Computed values

gas-phase dissociative electron attachment e⁻ + 4-MeOC6H4NH2 → C6H6NO (SMILES Nc1ccc([O])cc1) + CH3⁻, parent molecule: 4-methoxyaniline
functional: PBE0-D3(BJ)//ωB97X-D3(BJ)
remark: not checked against measurements
thermodynamic energy threshold E_thr at 0 K: 2.37 eV

gas-phase dissociative ionization e⁻ + Sn(OtBu)4 → Sn(OtBu)3⁺ + OtBu + 2 e⁻
functional: PBE0-D3(BJ)//ωB97X-D3(BJ)
remark: not checked against measurements
thermodynamic energy threshold E_thr at 0 K: 9.97 eV

the gas-phase dissociative electron attachment e⁻ + Mo(NtBu)2(NMe2) → Mo(NtBu)(NMe2)⁻ + NtBu
functional: ωB97M-V//ωB97X-D3(BJ)
remark: not checked against measurements
thermodynamic energy threshold E_thr at 0 K: 3.83 eV

gas-phase reaction e + GaFI2 → GaI2 + F⁺ + 2e
functional: PBE0-D3(BJ)//ωB97X-D3(BJ)
remark: not checked against measurements
thermodynamic energy threshold E_thr at 0 K: 22.29 eV

process e⁻ + W(CF3)F5 → WF5⁻ + CF3 (DEA, gas phase)
functional: r²SCAN-D4//ωB97X-D3(BJ)
remark: not checked against measurements
thermodynamic energy threshold E_thr at 0 K: -0.15 eV

the gas-phase dissociative electron attachment e⁻ + AlMeBr → AlBr + CH3⁻
functional: CCSD(T)//ωB97X-D3(BJ)
remark: not checked against measurements
thermodynamic energy threshold E_thr at 0 K: 1.38 eV

the gas-phase dissociative electron attachment e⁻ + MoCl5(SMe2) → MoCl4(SMe2)⁻ + Cl
functional: r²SCAN-D4//ωB97X-D3(BJ)
remark: not checked against measurements
thermodynamic energy threshold E_thr at 0 K: -0.49 eV

polar dissociation of an isolated WH2Cl4 molecule to WHCl4⁺ and H⁻ by electron impact
functional: r²SCAN-D4//ωB97X-D3(BJ)
remark: not checked against measurements
thermodynamic energy threshold E_thr at 0 K: 9.31 eV

the gas-phase dissociative electron attachment e⁻ + GaMe(NiPr2) → Ga(NiPr2) + CH3⁻
functional: PBE0-D3(BJ)//ωB97X-D3(BJ)
remark: not checked against measurements
thermodynamic energy threshold E_thr at 0 K: 1.14 eV

the gas-phase dissociative ionization e⁻ + Rh(cod) → Rh⁺ + cod + 2 e⁻, cod: 1,5-cyclooctadiene
functional: B2GP-PLYP-D3(BJ)//ωB97X-D3(BJ)
remark: not checked against measurements; an atom's spin-orbit lowering may be too small
thermodynamic energy threshold E_thr at 0 K: 10.52 eV

gas-phase dissociative ionization e⁻ + GaMe(NH3) → GaMe⁺ + NH3 + 2 e⁻
functional: CCSD(T)//ωB97X-D3(BJ)
remark: not checked against measurements
thermodynamic energy threshold E_thr at 0 K: 8.17 eV

gas-phase negative ion formation via e⁻ + HNO3 → HONO⁻ + O, parent molecule: nitric acid
functional: CCSD(T)//ωB97X-D3(BJ)
remark: not checked against measurements
thermodynamic energy threshold E_thr at 0 K: 2.72 eV

process e⁻ + NiCl2(PH3) → NiCl2⁻ + PH3 (DEA, gas phase)
functional: PBE0-D3(BJ)//ωB97X-D3(BJ)
remark: not checked against measurements
thermodynamic energy threshold E_thr at 0 K: -1.97 eV

neutral loss of OAc on electron ionization of gaseous Pd(OAc)2 (products: Pd(OAc)⁺ + OAc + 2 e⁻)
functional: PBE0-D3(BJ)//ωB97X-D3(BJ)
remark: not checked against measurements
thermodynamic energy threshold E_thr at 0 K: 11.85 eV

gas-phase dissociative ionization e⁻ + Si(nPr)(OMe)3 → Si(OMe)3⁺ + nPr + 2 e⁻
functional: PBE0-D3(BJ)//ωB97X-D3(BJ)
remark: not checked against measurements
thermodynamic energy threshold E_thr at 0 K: 9.99 eV

gas-phase dissociative electron attachment e⁻ + Fe(C2Me2)(CO)3 → Fe(C2Me2)(CO)2⁻ + CO, C2Me2: 2-butyne
functional: B2GP-PLYP-D3(BJ)//ωB97X-D3(BJ)
remark: not checked against measurements; the double hybrid and the other functionals disagree
thermodynamic energy threshold E_thr at 0 K: 1.34 eV

gas-phase ion-pair formation e⁻ + AlMe2Cl → AlMeCl⁺ + CH3⁻ + e⁻
functional: B2GP-PLYP-D3(BJ)//ωB97X-D3(BJ)
remark: not checked against measurements
thermodynamic energy threshold E_thr at 0 K: 10.42 eV

gas-phase AsH3⁺ formation via e⁻ + InCl(AsH3) → InCl + AsH3⁺ + 2e⁻
functional: ωB97M-V//ωB97X-D3(BJ)
remark: not checked against measurements
thermodynamic energy threshold E_thr at 0 K: 9.85 eV

formation of the NH3⁺/InH⁻ ion pair in electron collisions with free InH(NH3) molecules
functional: CCSD(T)//ωB97X-D3(BJ)
remark: not checked against measurements
thermodynamic energy threshold E_thr at 0 K: 10.19 eV

polar dissociation of an isolated NbO2Br molecule to NbOBr⁺ and O⁻ by electron impact
functional: PBE0-D3(BJ)//ωB97X-D3(BJ)
remark: not checked against measurements
thermodynamic energy threshold E_thr at 0 K: 12.97 eV

gas-phase ion-pair formation e⁻ + MoO2(OMe)2 → MoO(OMe)2⁺ + O⁻ + e⁻
functional: ωB97M-V//ωB97X-D3(BJ)
remark: not checked against measurements
thermodynamic energy threshold E_thr at 0 K: 12.15 eV

EI fragmentation SiS + e⁻ → S⁺ + Si + 2e⁻ in the gas phase
functional: ωB97M-V//ωB97X-D3(BJ)
remark: not checked against measurements
thermodynamic energy threshold E_thr at 0 K: 16.77 eV

gas-phase negative ion formation via e⁻ + TiCl3(NSi2H6) → TiCl2(NSi2H6)⁻ + Cl
functional: ωB97M-V//ωB97X-D3(BJ)
remark: not checked against measurements
thermodynamic energy threshold E_thr at 0 K: 1.95 eV

gas-phase dissociative electron attachment e⁻ + MgCp(SH) → Mg(SH) + Cp⁻
functional: ωB97M-V//ωB97X-D3(BJ)
remark: not checked against measurements
thermodynamic energy threshold E_thr at 0 K: 1.84 eV

gas-phase dissociative electron attachment e⁻ + Me2SO2 → CH3SO2 + CH3⁻, parent molecule: dimethyl sulfone
functional: PBE0-D3(BJ)//ωB97X-D3(BJ)
remark: not checked against measurements
thermodynamic energy threshold E_thr at 0 K: 2.99 eV

gas-phase dissociative electron attachment e⁻ + BMe2(NH2) → BMe2⁻ + NH2
functional: r²SCAN-D4//ωB97X-D3(BJ)
remark: not checked against measurements
thermodynamic energy threshold E_thr at 0 K: 5.64 eV

the gas-phase dissociative ionization e⁻ + Ir(CO)(PH3) → Ir(CO)⁺ + PH3 + 2 e⁻
functional: r²SCAN-D4//ωB97X-D3(BJ)
remark: not checked against measurements
thermodynamic energy threshold E_thr at 0 K: 10.57 eV

gas-phase dissociative electron attachment e⁻ + In(C5Me5)Me2 → InMe2 + C5Me5⁻
functional: ωB97M-V//ωB97X-D3(BJ)
remark: not checked against measurements
thermodynamic energy threshold E_thr at 0 K: 1.04 eV

gas-phase dissociative electron attachment e⁻ + Mo(MeCp) → Mo + MeCp⁻
functional: B2GP-PLYP-D3(BJ)//ωB97X-D3(BJ)
remark: not checked against measurements
thermodynamic energy threshold E_thr at 0 K: 0.72 eV

gas-phase dissociative ionization e⁻ + Ga(CH2Ph)Cl2 → Ga(CH2Ph)Cl + Cl⁺ + 2 e⁻
functional: ωB97M-V//ωB97X-D3(BJ)
remark: not checked against measurements
thermodynamic energy threshold E_thr at 0 K: 17.27 eV

gas-phase C2H4⁺ formation via e⁻ + GeCl2(C2H4) → GeCl2 + C2H4⁺ + 2e⁻
functional: CCSD(T)//ωB97X-D3(BJ)
remark: not checked against measurements
thermodynamic energy threshold E_thr at 0 K: 10.69 eV

the gas-phase dissociative electron attachment e⁻ + Nb(NtBu)(NEt2)3 → Nb(NEt2)3⁻ + NtBu
functional: PBE0-D3(BJ)//ωB97X-D3(BJ)
remark: not checked against measurements; the double hybrid and the other functionals disagree
thermodynamic energy threshold E_thr at 0 K: 5.18 eV